{"formula": "TmMoO4Br", "sg": "No. 12", "xc": "r2SCAN", "volume [Å3/atom]": 17}
{"formula": "MgCu4In", "sg": "No. 216", "xc": "r2SCAN", "shear modulus of elasticity [GPa]": 38, "Young's modulus (Y) [GPa]": 102}
{"formula": "Y2MgHfS6", "sg": "No. 14", "xc": "r2SCAN", "formation energy from the elements [eV atom⁻¹]": -2.1}
{"formula": "CaB2C2", "sg": "No. 140", "xc": "r2SCAN", "crystal density [g/cm^3]": 2.70, "energy relative to competing phases [meV atom⁻¹]": -71, "E_coh [eV atom⁻¹]": 6.37}
{"formula": "PbHf3O8", "sg": "P2", "case": "Nb on Hf's site", "xc": "the study of a defect in HSE06 (on r2SCAN's structures)", "HSE06 dopant donor ionization energy E_C − E_D [eV]": 1.00, "HSE06 acceptor ionisation energy of the defect, measured from the top of the valence band [eV]": 2.94, "HSE06 depth of the defect's deepest level from the nearer band edge [eV]": 1.00}
{"formula": "TiVGaGeC", "sg": "No. 62", "xc": "r2SCAN", "shear modulus of elasticity [GPa]": 93, "Young's modulus (Y) [GPa]": 231}
{"formula": "BaRh2Se4", "sg": "No. 11", "xc": "r2SCAN", "magnetization M [μ_B/atom]": 0.0}
{"formula": "Cs2Ba4CuZn4Ge4Si25", "sg": "No. 82", "case": "compare: mixture", "xc": "RPBE against the same mixture relaxed again", "E_RPBE(compound) − E_RPBE(competing-phase mixture) [meV atom⁻¹]": 34}